Calculated properties

- Au3 Ca1 Pt2 (P6/mmm): DFT-r2SCAN real permittivity ε′ at 633 nm -4.6, dielectric loss factor ε″ at 633 nm wavelength 15
- Ho1 O6 Rb3 Tm2 (C2/m): DFT-r2SCAN V/N 16 Å3/atom
- I6 K1 Li2 Tl3 (C2/m): r2SCAN+rVV10 E_above_hull 41 meV per atom, cohesive energy Ec 2.72 eV atom⁻¹, ρ_calc 5.36 g cm⁻³, formation energy with SOC -1.010 eV atom⁻¹
- Ag1 In3 Sn1 (Fmmm): DFT-r2SCAN N(EF) 0.40 per eV per atom
- Hf1 Mg1 Pd1 Zn1 (F-43m): DFT-r2SCAN mean Bader atomic volume of magnesium 5.6 Å^3, mean Bader atomic volume of hafnium 15.3 Å^3, mean Bader atomic volume of palladium 26.5 Å^3, mean Bader atomic volume of zinc 20.4 Å^3
- Ca2 Ge3 Mn1 Pd4 (P-4m2): DFT-r2SCAN ωp 3.45 eV, root-mean-square Fermi velocity 4.27 ×10⁵ m/s, electrical resistivity times electron MFP 18.5 ×10⁻¹⁶ Ω m², smallest principal plasma frequency 2.71 eV, ħω_p (max) 3.76 eV, ρλ product along the best axis 15.5 ×10⁻¹⁶ Ω m²
- La2CuAu3Si4 (P-4m2): DFT-r2SCAN unscreened Drude plasma frequency ħω_p 4.27 eV, minimum unscreened plasma energy over polarizations 2.94 eV, energy of the lowest plasmon mode 13.72 eV, total solar absorptance of an opaque surface 44 %, visible transmittance T_vis at a film thickness of 10 nm 23 %, hyperbolic bandwidth 0.00 eV
- Cu1 Mn3 Ni12 (P4/mmm): DFT-r2SCAN magnetization M 1.2 μ_B/atom